First-principles data

Q: What does DFT (r2SCAN) give for an O atom (bonded to 2 In and 2 Zn; 3.83 Å from the defect) at interstitial H (charge +1; as a hydroxyl; nearest metals In at 2.5 Å, In at 2.5 Å, In at 2.6 Å, In at 2.7 Å and In at 3.5 Å) in amorphous In-Zn oxide (In:Zn = 1:2) (remark: not checked against measurements; a learned potential made the glass; includes a lasting rearrangement of the glass; without the cell's charged background, about 0.2 eV higher per unit of positive charge; with the core hole its sign may differ)?
A: The O 1s binding energy shift in the initial-state approximation, relative to the O mean in the pristine film is 0.06 eV and the initial-state ΔBE(O 1s) vs. the same atom without the defect is 0.22 eV.

Q: What does DFT (r2SCAN) give for an O atom (bonded to 2 In and 1 Ga; 2.08 Å from the defect) at an O vacancy (charge 0; the missing O was bonded to 2 In and 2 Ga; nearest metals Ga at 1.7 Å, In at 2.3 Å, Ga at 2.4 Å, In at 2.5 Å and Ga at 3.5 Å) in amorphous In-Ga-O with In:Ga = 3:1 (remark: not checked against measurements; a learned potential made the glass; the structure isn't a minimum in HSE06; it may ionize in a larger cell; with the core hole its sign may differ)?
A: The O 1s binding energy shift in the initial-state approximation, relative to the O mean in the pristine film is 0.18 eV and the initial-state ΔBE(O 1s) vs. the same atom without the defect is 0.49 eV.

Q: What does DFT (r2SCAN) give for an O atom (bonded to 1 In, 1 Ga and 1 Zn; 3.76 Å from the defect) at interstitial H (charge +1; as a hydroxyl; nearest metals Ga at 2.3 Å, In at 2.8 Å, Ga at 3.0 Å, Zn at 3.1 Å and Ga at 3.2 Å) in amorphous In-Ga-Zn-O (In:Ga:Zn = 1:4:1) (remark: not checked against measurements; a learned potential made the glass; includes a lasting rearrangement of the glass; without the cell's charged background, about 0.2 eV higher per unit of positive charge; with the core hole its sign may differ)?
A: The O 1s binding energy shift in the initial-state approximation, relative to the O mean in the pristine film is -0.56 eV and the initial-state ΔBE(O 1s) vs. the same atom without the defect is 0.01 eV.

Task: estimate the DFT (r2SCAN) result for an O atom (bonded to 1 In and 2 Ga; 3.72 Å from the defect) at an O vacancy (charge +2; the missing O was bonded to 1 In and 2 Ga; nearest metals Ga at 2.2 Å, Ga at 2.3 Å, In at 2.5 Å, Ga at 2.8 Å and Ga at 3.6 Å) in amorphous In-Ga-O with In:Ga = 1:1 (remark: not checked against measurements; a learned potential made the glass; without the cell's charged background, about 0.2 eV higher per unit of positive charge; with the core hole its sign may differ).
Answer: O 1s binding energy shift in the initial-state approximation, relative to the O mean in the pristine film 0.24 eV and initial-state ΔBE(O 1s) vs. the same atom without the defect 0.00 eV

Q: What does DFT (r2SCAN) give for an O atom (bonded to 3 In and 1 Ga; to 3 In without the defect; 3.11 Å from the defect) at interstitial H (charge -1; as a hydroxyl; nearest metals Zn at 2.5 Å, In at 2.5 Å, Zn at 2.5 Å, Zn at 2.6 Å and In at 2.7 Å) in amorphous In-Ga-Zn-O (In:Ga:Zn = 2:1:3) (remark: not checked against measurements; a learned potential made the glass; it may ionize in a larger cell; metals trap two of the electrons, and in HSE06 such forms are almost never as stable as charge +1; without the cell's charged background, about 0.2 eV higher per unit of positive charge; with the core hole its sign may differ)?
A: The O 1s binding energy shift in the initial-state approximation, relative to the O mean in the pristine film is -0.20 eV and the initial-state ΔBE(O 1s) vs. the same atom without the defect is -0.17 eV.

Task: estimate the DFT (r2SCAN) result for an O atom (bonded to 1 In and 2 Ga; 3.91 Å from the defect) at interstitial H (charge +1; as a hydroxyl; nearest metals Ga at 2.5 Å, Ga at 2.6 Å, In at 2.7 Å, Ga at 3.2 Å and Ga at 3.4 Å) in amorphous In-Ga-O with In:Ga = 1:5 (remark: not checked against measurements; a learned potential made the glass; includes a lasting rearrangement of the glass; without the cell's charged background, about 0.2 eV higher per unit of positive charge; with the core hole its sign may differ).
Answer: O 1s binding energy shift in the initial-state approximation, relative to the O mean in the pristine film -0.39 eV and initial-state ΔBE(O 1s) vs. the same atom without the defect -0.02 eV

Task: estimate the DFT (r2SCAN) result for an O atom (bonded to 2 Ga and 1 Zn; 3.25 Å from the defect) at an O vacancy with one H 2.2 Å away (charge -1; as H on metal; the missing O was bonded to 1 Ga and 2 Zn; the metals nearest to the vacant site are Zn at 1.6 Å, Ga at 1.7 Å, Zn at 1.7 Å, Zn at 2.7 Å and Zn at 3.3 Å) in InGaZnO4 (amorphous) (remark: not checked against measurements; a learned potential made the glass; it may ionize in a larger cell; metals trap two of the electrons, and in HSE06 such forms are almost never as stable as charge +1; without the cell's charged background, about 0.2 eV higher per unit of positive charge; with the core hole its sign may differ).
Answer: O 1s binding energy shift in the initial-state approximation, relative to the O mean in the pristine film -0.34 eV and initial-state ΔBE(O 1s) vs. the same atom without the defect -0.37 eV

Task: estimate the DFT (r2SCAN) result for an O atom (bonded to 2 In and 2 Zn; 3.89 Å from the defect) at an O vacancy (charge +2; the missing O was bonded to 4 In; nearest metals In at 2.4 Å, In at 2.4 Å, In at 2.7 Å, In at 2.9 Å and Zn at 3.6 Å) in amorphous In-Zn oxide (In:Zn = 2:1) (remark: not checked against measurements; a learned potential made the glass; without the cell's charged background, about 0.2 eV higher per unit of positive charge; with the core hole its sign may differ).
Answer: O 1s binding energy shift in the initial-state approximation, relative to the O mean in the pristine film 0.28 eV and initial-state ΔBE(O 1s) vs. the same atom without the defect 0.04 eV